First-principles data

elementary step NbCl2* + * → NbCl* + Cl* on NbSi2(10-12) with Si termination; rev-vdW-DF2 (remark: the saddle has no imaginary mode on a rigid slab); Nb-Cl distance in the transition state (breaking bond) 3.38 Å; net Bader charge on the adsorbate in the transition state -0.19 e; zero-point correction to the forward barrier -0.02 eV